Computed values

Task: estimate the rev-vdW-DF2 result for an ordered monolayer of the thiol C11H22S (R-SH → RS* + ½ H2, R = undec-10-enyl) on (111) face of bare copper (2-molecule cell, 5.21 molecules/nm²) (remark: not checked against measurements).
Answer: bare-surface work function Φ_0 5.07 eV